DFT results

1. CuPt-ordered Ga2AsP: DFT-r2SCAN high-frequency dielectric constant ε_∞ (r2SCAN) 10.33
2. spinel cadmium aluminum sulfide: DFT-r2SCAN high-frequency dielectric constant ε_∞ (r2SCAN) 5.74
3. Mg2Cd3Se5 [I-4m2]: DFT-r2SCAN high-frequency dielectric constant ε_∞ (r2SCAN) 5.41
4. Fe2TiSi [Fm-3m]: DFT-r2SCAN high-frequency dielectric constant ε_∞ (r2SCAN) 25.47
5. hexagonal lanthanum(III) oxide [P-3m1]: DFT-r2SCAN high-frequency dielectric constant ε_∞ (r2SCAN) 4.45; vs experimental value: electronic permittivity = 4 (refractive index squared)
6. Ga7BN8 [Cm]: DFT-r2SCAN high-frequency dielectric constant ε_∞ (r2SCAN) 5.44
7. GaAl3N4 [Pm]: DFT-r2SCAN high-frequency dielectric constant ε_∞ (r2SCAN) 4.47
8. Pb15TiO17 [Pmm2]: DFT-r2SCAN high-frequency dielectric constant ε_∞ (r2SCAN) 6.09
9. CaScAlSiO6 [P2_1/c]: DFT-r2SCAN high-frequency dielectric constant ε_∞ (r2SCAN) 3.16
10. Cu2GaBSe4 [I-4]: DFT-r2SCAN high-frequency dielectric constant ε_∞ (r2SCAN) 8.99
11. Cs2Se5 [P2_12_12_1]: DFT-r2SCAN high-frequency dielectric constant ε_∞ (r2SCAN) 5.19
12. CdGaAsS [Pmn2_1]: DFT-r2SCAN high-frequency dielectric constant ε_∞ (r2SCAN) 8.03